{"compound": "ordered Mg0.5Cd0.5SnF6", "space_group": "I4/mmm", "method": "DFT-PBEsol", "V/N [Å^3/atom]": 18}
{"compound": "As1 At1 Sr2", "space_group": "R-3m", "method": "PET-MAD-S 1.6 (machine-learned potential)", "V/N [Å^3/atom]": 38}